DFT results

Task: estimate the PBEsol+DMFT result for Sr2NbO4 [I4/mmm] (at 20 GPa).
Answer: calculated band gap 0.00 eV

Task: estimate the PBEsol result for BaCaNiSbO6 [F-43m].
Answer: calculated band gap 0.00 eV

Q: What does HSE06 give for Zr2VC3 [I4/mmm] (on the lattice of Zr2TiC3)?
A: The calculated band gap is 0.00 eV.

Task: estimate the HSE06 result for KInC2O6 [R-3] (-0.8% biaxial strain in the (0001) plane).
Answer: calculated band gap 5.38 eV

Task: estimate the HSE06 result for CdGeN2 (cadmium germanium nitride) [I-42d] (+0.8% biaxial strain in the (001) plane).
Answer: calculated band gap 2.00 eV

Q: What does SCAN give for ZrTiNi4Si4 [Cmmm]?
A: The calculated band gap is 0.00 eV.

Q: What does r2SCAN+D3(BJ) give for WSTe [Pm]?
A: The calculated band gap is 1.08 eV.

Q: What does PBEsol give for TaRuNiCu [Pmmm] (on the lattice of TaRuPtCu)?
A: The calculated band gap is 0.00 eV.